First-principles data

* (110)-oriented PdAsO<sub>4</sub> surface (space group I4<sub>1</sub>md, tetragonal), t<sub>film</sub> = 6.9 Å: HSEsol N(E) within ~0.2 eV of E<sub>F</sub> 0.323 states/eV per atom
* IrCuZnGa (space group I-4m2), (100) surface, 3.8 Å film: r2SCAN+SOC N(E) within ~0.2 eV of E<sub>F</sub> 0.373 states/eV per atom
* (100)-oriented ScZn<sub>2</sub>Ga<sub>2</sub> surface (space group I4/mmm, tetragonal), t<sub>film</sub> = 5.9 Å: WC (remark: doubtful) N(E) within ~0.2 eV of E<sub>F</sub> 0.904 states/eV per atom
* Au5Cu6Zn (space group Immm), (001) surface, 17.7 Å film: GGA-PBEsol (remark: doubtful) N(E) within ~0.2 eV of E<sub>F</sub> 0.319 states/eV per atom
* (11-20)-oriented Ir<sub>3</sub>Co surface (space group R-3m, rhombohedral), t<sub>film</sub> = 8.0 Å: BEEF-vdW N(E) within ~0.2 eV of E<sub>F</sub> 1.338 states/eV per atom, spin polarisation of the electronic states near the Fermi level -10.92 %, largest local magnetic moment (spin contribution) 1.841 μ_B
* (001)-oriented PdAu<sub>2</sub>Cu<sub>2</sub>Zn<sub>2</sub> surface (space group C2/m, monoclinic), t<sub>film</sub> = 6.3 Å: optB88-vdW N(E) within ~0.2 eV of E<sub>F</sub> 0.353 states/eV per atom
* (100)-oriented Pt<sub>4</sub>Si surface (space group P4/nmm, tetragonal), t<sub>film</sub> = 5.9 Å: r2SCAN+D3(BJ) (remark: doubtful) N(E) within ~0.2 eV of E<sub>F</sub> 0.851 states/eV per atom
* (100)-oriented TiIrO<sub>4</sub> surface (space group Pmn2<sub>1</sub>, orthorhombic), t<sub>film</sub> = 9.2 Å: GGA-PBEsol N(E) within ~0.2 eV of E<sub>F</sub> 0.487 states/eV per atom
* YIr2P2, (100) film, about 8 Å thick (on the ordered crystal's own axes), with Co for the outermost Ir: N12 N(E) within ~0.2 eV of E<sub>F</sub> 0.617 states/eV per atom
* Rh<sub>3</sub>Pt (space group P4/mmm, tetragonal): HSE N(E) within ~0.2 eV of E<sub>F</sub> 0.806 states/eV per atom, Fermi-surface average of v<sub>F</sub> 6.688 10⁵ m/s
* (100)-oriented ScHf<sub>2</sub>Zn<sub>9</sub> surface (space group C2/m, monoclinic), t<sub>film</sub> = 12.5 Å: DFT-LDA N(E) within ~0.2 eV of E<sub>F</sub> 0.665 states/eV per atom
* ZrWMoN<sub>2</sub> (space group Cc, monoclinic): HSE N(E) within ~0.2 eV of E<sub>F</sub> 0.242 states/eV per atom
* ordered Hf<sub>0.25</sub>Ti<sub>0.75</sub>As<sub>0.5</sub>P<sub>0.5</sub> (space group P3m1, trigonal): HSE N(E) within ~0.2 eV of E<sub>F</sub> 0.249 states/eV per atom
* WPt5Zn4 (space group P4/mmm), (101) surface, 11.0 Å film: HSE N(E) within ~0.2 eV of E<sub>F</sub> 0.323 states/eV per atom
* (101)-oriented V<sub>6</sub>Ga<sub>2</sub>C surface (space group I4/mmm, tetragonal), t<sub>film</sub> = 13.2 Å: DFT-LDA N(E) within ~0.2 eV of E<sub>F</sub> 0.841 states/eV per atom
* Ag<sub>5</sub>Al<sub>2</sub> (space group R-3m, rhombohedral): vdW-DF3-opt1 N(E) within ~0.2 eV of E<sub>F</sub> 0.284 states/eV per atom
* (010)-oriented Sc<sub>2</sub>Ni<sub>2</sub>Si surface (space group C2/c, monoclinic), t<sub>film</sub> = 7.5 Å: HSE N(E) within ~0.2 eV of E<sub>F</sub> 0.489 states/eV per atom
* (001)-oriented Au<sub>5</sub>Sn<sub>4</sub> surface (space group I4/m, tetragonal), t<sub>film</sub> = 4.1 Å: r²SCAN N(E) within ~0.2 eV of E<sub>F</sub> 0.445 states/eV per atom
* NbNi2Al5 (space group I4/mmm): EV93 N(E) within ~0.2 eV of E<sub>F</sub> 0.290 states/eV per atom
* AgSn<sub>5</sub> (space group Cmmm, orthorhombic): WC N(E) within ~0.2 eV of E<sub>F</sub> 0.489 states/eV per atom
* ZrTa2Al4 (space group I4/mmm), (101) surface, 8.4 Å film: r²SCAN N(E) within ~0.2 eV of E<sub>F</sub> 0.641 states/eV per atom
* Mg<sub>6</sub>Ir<sub>2</sub>Rh, (0001) surface slab, roughly 8 angstroms thick, using the ordered phase's crystallographic axes, outermost magnesium atoms replaced by indium: r²SCAN N(E) within ~0.2 eV of E<sub>F</sub> 0.247 states/eV per atom
* Sc6Rh5Ge (space group Immm), (001) surface, 13.7 Å film: r²SCAN N(E) within ~0.2 eV of E<sub>F</sub> 0.523 states/eV per atom
* BaAuIn<sub>3</sub> (space group I4mm, tetragonal): v2-sregTM N(E) within ~0.2 eV of E<sub>F</sub> 0.411 states/eV per atom
* SrAu<sub>2</sub>Al<sub>2</sub> (space group I4/mmm, tetragonal): rev-vdW-DF2 N(E) within ~0.2 eV of E<sub>F</sub> 0.495 states/eV per atom
* (11-20)-oriented SrNiSi<sub>2</sub> surface (space group R3m, rhombohedral), t<sub>film</sub> = 7.8 Å: r2SCAN+rVV10 N(E) within ~0.2 eV of E<sub>F</sub> 0.491 states/eV per atom
* AgBrCl (space group Cm), sheet, 3 layers: optB86b-vdW N(E) within ~0.2 eV of E<sub>F</sub> 0.783 states/eV per atom
* Ba<sub>3</sub>Ag<sub>2</sub>Sn<sub>2</sub>, (001) surface slab, ~8 Å thick, indexed on the ordered crystal's axes: GGA-PBEsol N(E) within ~0.2 eV of E<sub>F</sub> 0.909 states/eV per atom
* (101)-oriented La<sub>2</sub>Cu<sub>2</sub>Ga surface (space group P4/mbm, tetragonal), t<sub>film</sub> = 3.5 Å: r2SCAN+D4 N(E) within ~0.2 eV of E<sub>F</sub> 0.758 states/eV per atom
* Y<sub>3</sub>NiIn<sub>5</sub> (space group P-62m, hexagonal): HSEsol N(E) within ~0.2 eV of E<sub>F</sub> 0.255 states/eV per atom
* PtAu3 (space group Pmmm), (110) surface, 11.6 Å film: TM N(E) within ~0.2 eV of E<sub>F</sub> 0.393 states/eV per atom
* (110)-oriented MgRhCuSn surface (space group F-43m, cubic), t<sub>film</sub> = 6.7 Å: r2SCAN+SOC (remark: doubtful) N(E) within ~0.2 eV of E<sub>F</sub> 0.481 states/eV per atom